Simulation summary

CaDyNi4P4 in P4/mmm
functional: r2SCAN meta-GGA
density: 6.68 g/cm³
energy above competing phases: -3 meV/atom
states at Fermi level: 0.35 per eV per atom

As1 Cu3 Te4 in I-42m, #121, carbon interstitial defect
functional: r²SCAN+rVV10
remark: with the framework broken
binding energy of one added C atom: -3.40 eV

As1 Nd1 O4 in P2₁/c, #14
functional: the study of doping limits (r²SCAN, against HSE06's band edges)
n-type doping limit below the conduction-band bottom: 1.25 eV
p-type doping limit above the valence-band top: 1.68 eV
lower doping limit: 1.25 eV

Ga2 Mg3 S6 in R-3m, #166
functional: r2SCAN meta-GGA
bulk modulus: 36 GPa